| Compound | Case | Functional | Remark | Initial-state indium 1s core-electron binding energy minus its mean value in the film without defects [eV] | Initial-state indium 1s core-electron binding energy minus that of the same atom without the defect [eV] |
|---|---|---|---|---|---|
| amorphous InGaO_x (In/Ga = 2/1) | In atom (bonded to 6 O; 3.18 Å from the defect) at interstitial H (charge +1; as a hydroxyl; nearest metals In at 2.3 Å, Ga at 2.4 Å, Ga at 2.7 Å, In at 3.0 Å and In at 3.2 Å) | r2SCAN | not checked against measurements; a learned potential made the glass; without the cell's charged background, about 0.2 eV higher per unit of positive charge; with the core hole its sign may differ | 0.24 | 0.23 |